Simulation summary

BaAg2SnTe2SSe (P1); HSE06 (remark: doubtful: it includes the strain energy of another functional's geometry); energy of mixing from BaAg2SnS3Se and BaAg2SnTe3Se in the P1 structure: 12.86 meV/atom
BaAg2SnTeS2Se (P1); r²SCAN (remark: doubtful: the cell and its end members may not have kept one structure); energy of mixing from BaAg2SnS3Se and BaAg2SnTe3Se in the P1 structure: 17.93 meV/atom